Calculated properties

La2Rh3Zn (R-3m) | DFT-r2SCAN | density of states N(E) averaged over approximately E<sub>F</sub> ± 0.4 eV 0.443 states/eV per atom
FeV<sub>11</sub> (C2/m) | TASK | density of states N(E) averaged over approximately E<sub>F</sub> ± 0.4 eV 1.248 states/eV per atom
Nb3Te (Pm-3n), N substituting for Te, 1 in 8 | HSE12s | density of states N(E) averaged over approximately E<sub>F</sub> ± 0.4 eV 0.409 states/eV per atom
Zr6NO2 (Pnnm) | vdW-DF2 | density of states N(E) averaged over approximately E<sub>F</sub> ± 0.4 eV 0.607 states/eV per atom
MoRu<sub>2</sub>Si<sub>3</sub>Zr<sub>3</sub> (Cm) | HSEsol | density of states N(E) averaged over approximately E<sub>F</sub> ± 0.4 eV 0.223 states/eV per atom
Hf2Fe3Al (P63/mmc) | AM05 | density of states N(E) averaged over approximately E<sub>F</sub> ± 0.4 eV 0.691 states/eV per atom | DOS spin polarization near E<sub>F</sub> 1.23 % | largest on-site spin moment 1.405 Bohr magnetons
Hf<sub>2</sub>RuZn (P4/mmm), neutral point defect V<sub>Hf</sub>, supercell of 32 atoms | DFT-PBEsol | density of states N(E) averaged over approximately E<sub>F</sub> ± 0.4 eV 0.519 states/eV per atom
ordered W<sub>0.5</sub>Mo<sub>2.5</sub>Al (P-4m2) | DFT-HSE06 | density of states N(E) averaged over approximately E<sub>F</sub> ± 0.4 eV 0.365 states/eV per atom
Cu9Al4 (P-43m), neutral Cu vacancy (site 4 of 6), 52-atom cell | vdW-DF3-opt1 | density of states N(E) averaged over approximately E<sub>F</sub> ± 0.4 eV 0.209 states/eV per atom
TiNiCu4Al2 (Pmmm), neutral Ni-on-Ti antisite, 32-atom cell | SCAN+rVV10 | density of states N(E) averaged over approximately E<sub>F</sub> ± 0.4 eV 0.507 states/eV per atom
HfPdZn<sub>4</sub> (P6/mmm), point defect Li<sub>Zn</sub>, substitution level 1/24 | DFT-PBEsol | density of states N(E) averaged over approximately E<sub>F</sub> ± 0.4 eV 0.349 states/eV per atom
Au<sub>3</sub>GeSn<sub>4</sub>Sr<sub>2</sub> (C222), point defect Pt<sub>Au</sub> (5-fold site), substitution level 1/9 | DFT-r2SCAN | density of states N(E) averaged over approximately E<sub>F</sub> ± 0.4 eV 0.329 states/eV per atom